Calculated properties

NaLaSe₂ (R-3m) was studied in r²SCAN+rVV10, where its mean Bader effective charge QB of Na equals 0.86 e, its mean Bader effective charge QB of La equals 1.84 e and its mean Bader effective charge QB of Se equals -1.35 e.